DFT results

Task: estimate the rev-vdW-DF2 result for the band of the O-C stretch of CH3 bonded to O (one mode per cell) at the reacting site after the step O-H* + SiMe3(OMe) → O-SiMe2(OMe)* + CH4 on amorphous SiO2 with 4.1 OH per nm² (1.5 nm² cell) (remark: not checked against measurements; one small patch, and a learned potential made the glass; the product may have lower forms).
Answer: infrared intensity (per cell, field normal to the surface) 1.6 km/mol

Task: estimate the DFT (PBEsol) result for randomly distributed Ru_Ni substitutional defects in NiSi (nickel monosilicide) in Pnma, no. 62 (defect-to-lattice-site ratio 3.1:100, corresponding to 6% of the nickel positions).
Answer: typical distance from Ru to the nearest Ru 4.03 Å, typical distance from Ru to the nearest Ni 2.70 Å, typical distance from Ru to the nearest Si 2.32 Å, typical distance from Ni to the nearest Ni 2.66 Å, typical distance from Ni to the nearest Si 2.27 Å and typical distance from Si to the nearest Si 2.64 Å

Q: What does B3LYP-D4/C-PCM give for the third transition state in the aqueous cleavage of the Ge-N bond of GeF3-NHGe(OH)3 (a cluster model of the oxidised surface of a nitride of Ge) by HF with H3O⁺ (3 further explicit waters, etchant at 1 mol/L, its parts already together, associative path; at this point: Ge-F forms and 2 H transfers)?
A: The Ge-N distance (bond to the leaving group) is 1.965 Å, the magnitude of the imaginary frequency is 62 cm-1, the Ge-F distance (forming bond) is 2.987 Å and the angle between the forming bond and the bond to the leaving group is 65 degrees.

Q: What does HSE06 on r2SCAN geometries give for an O atom (bonded to 4 In at 2.12 to 2.39 Å) in amorphous In-Zn-O with In:Zn = 5:1 (pristine structure from quench run 6) (remark: such values missed their lab check; a learned potential made the glass)?
A: The quadrupole coupling C_Q of ¹⁷O is 2.20 MHz.